DFT results

Compound & Symmetry & Theory & Result \\
\hline
Li$_3$Mg$_5$PbBi$_3$ & R3m & r²SCAN+rVV10 & m$_h$ (∥ ab) 0.32 m_0; effective hole mass along the crystallographic c axis 12 m_0 \\
Ca$_4$PBr$_5$ & C2/m & r²SCAN+rVV10 & b-axis hole effective mass 0.40 m_0; hole mass 3° off the c-axis 5.8 m_0; effective hole mass along a direction tilted 3° from the normal to the b–c plane 31 m_0 \\
AgMg2InS4 & Cm & DFT-r2SCAN & b-axis hole effective mass 0.42 m_0; hole mass 3° off the c-axis 3.6 m_0 \\
Ca4SnS5 & I4 & DFT-r2SCAN & m$_h$ (∥ ab) 10 m_0; effective hole mass along the crystallographic c axis 0.12 m_0 \\
Ag$_3$ReCl$_7$ & Cm & r²SCAN+rVV10 & effective hole mass along a direction tilted 18° from the normal to the b–c plane 2.6 m_0; b-axis hole effective mass 3.8 m_0; hole mass 18° off the c-axis 15 m_0 \\
MnScGaS4 & Pnma & DFT-r2SCAN & b-axis hole effective mass 0.82 m_0; effective hole mass along the crystallographic c axis 5.0 m_0; hole effective mass along the a axis 5.6 m_0 \\
Ba3MgPu2O9 & P-3m1 & DFT-r2SCAN & m$_h$ (∥ ab) 8.1 m_0 \\
Sr$_3$FeN$_3$ & Cmcm & DFT-r2SCAN & hole effective mass along the a axis 0.75 m_0; b-axis hole effective mass 2.4 m_0; effective hole mass along the crystallographic c axis 39 m_0 \\
plumbic oxide & I4/m & DFT-r2SCAN & m$_h$ (∥ ab) 14 m_0; effective hole mass along the crystallographic c axis 8.2 m_0 \\
Na$_2$TiSb$_2$Se$_6$ & C2/m & r²SCAN+rVV10 & b-axis hole effective mass 0.097 m_0; hole effective mass at 3 degrees from the crystallographic a direction 0.22 m_0; hole effective mass at 3 degrees from the direction perpendicular to the ab plane 2.1 m_0 \\
Li$_3$PaS$_4$ & P2/c & DFT-r2SCAN & hole effective mass along [101] 1.0 m_0; b-axis hole effective mass 1.1 m_0; hole effective mass along a direction 3° from [10$\bar{1}$] 9.6 m_0 \\
Ni7(TeO3)6Cl2 & R-3 & r²SCAN+U & m$_h$ (∥ ab) 4.8 m_0; effective hole mass along the crystallographic c axis 3.9 m_0 \\
K$_2$NiVS$_4$ & Fddd & DFT-r2SCAN & hole effective mass along the a axis 1.7 m_0; b-axis hole effective mass 7.4 m_0; effective hole mass along the crystallographic c axis 20 m_0 \\
BiMoO$_4$ & Pnc2 & r²SCAN+U & hole effective mass along the a axis 2.3 m_0; b-axis hole effective mass 3.2 m_0; effective hole mass along the crystallographic c axis 3.6 m_0 \\
Ag$_2$SnF$_8$ & C2/m & DFT-r2SCAN & effective hole mass along the crystallographic c axis 2.2 m_0; b-axis hole effective mass 3.0 m_0 \\
SiSb & C2/m & r²SCAN+rVV10 & hole effective mass along the a axis 0.24 m_0; b-axis hole effective mass 0.40 m_0; effective mass of holes along c* 4.5 m_0 \\
Bi4O5Br2 & P21 & DFT-r2SCAN & b-axis hole effective mass 6.8 m_0; hole effective mass along a direction 6° from [101] 7.4 m_0; hole effective mass along a direction 23° from [10$\bar{1}$] 35 m_0 \\
LiTaO2 & P63/mmc & DFT-r2SCAN & m$_h$ (∥ ab) 0.57 m_0; effective hole mass along the crystallographic c axis 1.5 m_0 \\
AlSn4Sb5 & R3m & r²SCAN+rVV10 & m$_h$ (∥ ab) 1.2 m_0; effective hole mass along the crystallographic c axis 0.14 m_0 \\
Cs$_2$LiMnO$_4$ & Cmc2$_1$ & r²SCAN+U & hole effective mass along the a axis 3.0 m_0; b-axis hole effective mass 14 m_0 \\
RuO$_2$F & Pnna & DFT-r2SCAN & hole effective mass along the a axis 1.4 m_0; b-axis hole effective mass 7.9 m_0; effective hole mass along the crystallographic c axis 21 m_0 \\
Rb2SrUSe4 & P2/m & r²SCAN+rVV10 & b-axis hole effective mass 0.80 m_0; hole effective mass at 8 degrees from the crystallographic a direction 10 m_0; hole effective mass at 8 degrees from the direction perpendicular to the ab plane 47 m_0 \\
CsSrGaS$_3$ & Cmcm & r²SCAN+rVV10 & hole effective mass along the a axis 0.49 m_0; b-axis hole effective mass 10 m_0; effective hole mass along the crystallographic c axis 14 m_0 \\
Cs3KZn2Cl8 & P-3m1 & r²SCAN+rVV10 & m$_h$ (∥ ab) 6.3 m_0; effective hole mass along the crystallographic c axis 20 m_0 \\